Calculated properties

SrAu2SnSe4 (I222, #23), under an applied pressure of 2 GPa
functional: PBEsol
volume: 25.5 Å³/atom

TiMo2Ge2 (P4/mbm, #127)
functional: r²SCAN
volume: 15.5 Å³/atom